Simulation summary

r2SCAN with a full core hole run on InGaZnO₄ in the amorphous phase, O atom (of those within 4 Å) whose 1s level changes most at an O vacancy (charge +2) (remark: such values missed their lab check; a learned potential made the glass; some sites include a lasting rearrangement of the glass) finished: shift of the onset of the O K-edge absorption (relative to the same atom without the defect, mean over the 7 sites where it's bonded to 1 In and 2 Ga) = 0.13 eV, shift of the onset of the O K-edge absorption (relative to the same atom without the defect, mean over the 8 sites where it's bonded to 1 In, 1 Ga and 1 Zn) = -0.13 eV, shift of the onset of the O K-edge absorption (relative to the same atom without the defect, mean over the 11 sites where it's bonded to 1 In, 1 Ga and 2 Zn) = 0.05 eV